{"compound": "Ge5Te4S", "space_group": "Imm2, No. 44", "system": "(010)-oriented surface, outermost layer GeS, subsurface Ge and, on the other side, outermost layer Ge, subsurface Te", "method": "r2SCAN+rVV10", "averaged surface energy E_surf [J/m²]": 0.23, "isotropic part of the mean tensile surface stress [N/m]": -0.3}
{"compound": "InAl2As3", "space_group": "Cc, No. 9", "system": "(101)-oriented surface, outermost layer As, subsurface InAl2As", "method": "r2SCAN+rVV10", "averaged surface energy E_surf [J/m²]": 0.88, "offset of the empty surface band minimum below the bulk CBM [eV]": 0.39, "isotropic part of the mean tensile surface stress [N/m]": 0.6}
{"compound": "monoclinic SrIrO3", "system": "(110)-oriented surface, outermost layer half a layer of O, subsurface Ir (out of SrIr) and SrIr and, on the other side, outermost layer Sr (out of SrIr), subsurface O, half a layer of O and O", "method": "DFT (r2SCAN)", "averaged surface energy E_surf [J/m²]": 1.27, "isotropic part of the mean tensile surface stress [N/m]": 0.2}
{"compound": "WRu7", "space_group": "P-6m2, No. 187", "system": "(10-11)-oriented surface, outermost layer WRu, subsurface 2 Ru and, on the other side, outermost layer 2 Ru, subsurface 2 Ru and 2 Ru", "method": "DFT (r2SCAN)", "averaged surface energy E_surf [J/m²]": 3.34, "isotropic part of the mean tensile surface stress [N/m]": 2.9}
{"compound": "TiNiCuIn", "space_group": "F-43m, No. 216", "system": "(100)-oriented surface, outermost layer NiCu, subsurface TiIn and, on the other side, outermost layer TiIn, subsurface NiCu", "method": "DFT (r2SCAN)", "averaged surface energy E_surf [J/m²]": 2.02, "isotropic part of the mean tensile surface stress [N/m]": 2.8}
{"compound": "BiInTe2", "space_group": "R3m, No. 160", "system": "(0001)-oriented surface, outermost layer half a layer of In, subsurface Te", "method": "r2SCAN+rVV10", "averaged surface energy E_surf [J/m²]": 0.29, "isotropic part of the mean tensile surface stress [N/m]": 0.1}
{"compound": "C40 tantalum disilicide", "space_group": "P6222, No. 180", "system": "(10-11)-oriented surface, outermost layer 2 Si, subsurface Si and, on the other side, outermost layer Si, subsurface TaSi", "method": "DFT (r2SCAN)", "averaged surface energy E_surf [J/m²]": 2.18, "isotropic part of the mean tensile surface stress [N/m]": 2.0}
{"compound": "NdRh2P2", "space_group": "P4/nmm", "system": "(001) surface, ending in half a plane of P over Nd and, on the other side, ending in half a plane of P over 2 Rh", "method": "DFT (r2SCAN)", "averaged surface energy E_surf [J/m²]": 1.49, "isotropic part of the mean tensile surface stress [N/m]": -0.2}